With B2GP-PLYP-D3(BJ)//ωB97X-D3(BJ), we obtain for the gas-phase dissociation TiCpMe3 → TiMe3 + Cp (remark: not checked against measurements) a BDE at 0 K of 4.03 eV.